Crystal  System  Method  Remark  Al 2p3/2 chemical shift referenced to the aluminum atom bonded to 3 Cl in the free AlCl3 molecule [eV]
β-Si3N4(0001) with 6.0 F and 6.0 NH per nm²  Al atom (bonded to 3 Cl, and to F of the surface) of intact adsorbed AlCl3, coverage 0.67 per nm²  PBEsol ΔSCF on r2SCAN+rVV10 geometries  not checked against measurements  -1.70